Q: What does vdW-DF3-opt1 give for AlZr2C (space group R-3m)?
A: The E_f is -0.7 eV per atom.

Q: What does PET-OMat-S (machine-learned potential) give for Au10CoNi (space group I4/mmm) (remark: not the ground state)?
A: The E_f is 0.1 eV per atom.

Q: What does r²SCAN give for Mg3ZnS3Se (space group P3m1)?
A: The E_f is -1.4 eV per atom.

Task: estimate the MACE-MPA-0 (machine-learned potential) result for AlPtFeMn (space group F-43m).
Answer: E_f -0.5 eV per atom

Q: What does r²SCAN give for CdSrOTe (space group Cmc2_1)?
A: The E_f is -1.7 eV per atom.

Q: What does MACE-MPA-0 (machine-learned potential) give for Au4ScZr3 (space group I4mm)?
A: The E_f is -0.5 eV per atom.

Task: estimate the PET-OMAD-S+D3(BJ) (machine-learned potential) result for PtZrHfS6 (space group P3m1).
Answer: E_f -1.3 eV per atom

Task: estimate the LDA result for Ta2NbVS8 (space group Pmm2) (remark: doubtful: it includes the strain energy of another functional's geometry).
Answer: E_f -1.1 eV per atom

Q: What does GGA-PBEsol give for ZnRbCsSe (space group F-43m)?
A: The E_f is -0.5 eV per atom.

Task: estimate the LDA result for Sn3Ge2S10 (space group P-3m1).
Answer: E_f -0.4 eV per atom

Task: estimate the LDA result for Zn4Hg3Se7 (space group R3) (remark: doubtful: it includes the strain energy of another functional's geometry).
Answer: E_f -0.4 eV per atom

Task: estimate the r²SCAN result for NbW3C4 (space group P-6m2).
Answer: E_f -0.2 eV per atom

Task: estimate the SevenNet-l3i5 (machine-learned potential) result for AuAgTe2 (space group P3m1).
Answer: E_f 0.1 eV per atom

Q: What does r²SCAN+rVV10 give for In2Zn2FePdTi2 (space group P-4m2) (remark: doubtful)?
A: The E_f is -0.3 eV per atom.

Task: estimate the r²SCAN+rVV10 result for KTlBa2Br6 (space group R3).
Answer: E_f -2.2 eV per atom

Task: estimate the LDA result for Pb2SrBaO6 (space group I-42m).
Answer: E_f -2.1 eV per atom